Simulation summary

## SnGe3Se3Te (Cm), (010) surface, 10.1 Å film
HSE results
computed band gap: 1.2 eV

## ZnMgSi₂N₄ (I-4)
HSE results
computed band gap: 4.6 eV

## SrCaGe (strontium calcium germanide) (F-43m), (110)-oriented surface, 10.4 Å thick
HSE results
computed band gap: 0.5 eV

## intermetallic FeCo₂Pt(100) slab (I-4m2), 3.6 Å thick
BEEF-vdW results
computed band gap: 0.0 eV

## intermetallic NbW₅Mo₄(110) slab (P4/mmm), 6.7 Å thick
HISS results
computed band gap: 0.0 eV

## KScSe2 (R-3m), (11-20) surface, 9.9 Å film
HISS results
computed band gap: 2.8 eV

## Fe5Si (Cmmm), (010) surface, 17.7 Å film
N12 results
computed band gap: 0.0 eV

## SrGa₂Si₂ (strontium gallium silicide) (P-3m1), (11-20)-oriented surface, 4.2 Å thick
sX-LDA results
computed band gap: 0.7 eV

## SiC (R3m), sheet, 3 layers
HSE results
computed band gap: 2.4 eV
measured: bulk SiC (phase not stated): band gap = 2.86 eV (single crystal, 300 K, optical absorption)

## V3GaC (Cmcm), (110) surface, 11.3 Å film
HSE results
computed band gap: 0.0 eV

## Hf₂MoSi₂ (hafnium molybdenum silicide) (P4/mbm)
GGA-PBEsol results
computed band gap: 0.0 eV

## intermetallic Ti₂FeIn(110) slab (P4/mmm), 4.1 Å thick
GGA-PBEsol results
computed band gap: 0.0 eV

## Ta₁₂RhAuSb₂ (tantalum rhodium gold antimonide) (Pmm2)
AM05 results
computed band gap: 0.0 eV

## SnZnPSb(010) slab (Cc), 12.7 Å thick
vdW-DF-cx results
computed band gap: 0.4 eV

## intermetallic ScHf₃Pt₂(110) slab (Pmc2₁), 7.9 Å thick
HSE results
computed band gap: 0.0 eV

## MgCdSSe (Pm), (010) surface, 10.4 Å film
HSE12 results
computed band gap: 3.4 eV

## intermetallic VPd(001) slab (P4/nmm), 17.8 Å thick
HISS results
computed band gap: 0.0 eV

## In2Al3P2As3 (Imm2)
r²SCAN+D4 results
computed band gap: 1.5 eV

## intermetallic Pd₂NiAu(110) slab (P4/mmm), 7.9 Å thick
optB86b-vdW results
computed band gap: 0.0 eV

## YPd₂Si₂ (yttrium palladium silicide), (100) thin film, ~8 Å thick, outermost Pd replaced by Au
HSEsol results
computed band gap: 0.0 eV

## Nb3Hg2 (I4/mmm)
PBEsol+DMFT results
computed band gap: 0.0 eV

## Fr4RbBr5 (Immm), (100) surface, 10.2 Å film
r²SCAN results
computed band gap: 4.2 eV

## TiSn2TaS8 (P2/m), sheet, 3 layers
HSE06+D3(BJ) results
computed band gap: 0.0 eV

## V₂WSi₆ (vanadium tungsten silicide) (C222), (001)-oriented surface, 19.1 Å thick
HSE results
computed band gap: 0.0 eV

## Al₄Cu₄TeSe₃S₄ (P1)
r²SCAN-L results
computed band gap: 1.6 eV

## BaBi₂O₆ (barium bismuth oxide) (P-31m)
r²SCANh results
computed band gap: 2.6 eV
measured: optical gap = 1.93 eV (diffuse reflectance)

## intermetallic Ta₈VMo (Cm)
HSE results
computed band gap: 0.0 eV

## intermetallic Co₂RhNi₂Al₅ (Amm2)
vdW-DF3-opt1 results
computed band gap: 0.0 eV

## intermetallic Ta₂NbAl₂, (100) thin film, thickness t ≈ 14 Å (ordered-cell indices)
WC results
computed band gap: 0.0 eV

## Sn₆Pb₂Se₇S (Cm)
r²SCANh results
computed band gap: 1.0 eV

## MgSc3In2, (10-10) film, about 9 Å thick ({211} on the underlying cubic axes), with Ga for the outermost In
HSEsol results
computed band gap: 0.0 eV

## MnSr₂TeO₆(100) slab (I4/m), 5.6 Å thick
HISS results
remark: not the ground state
computed band gap: 2.7 eV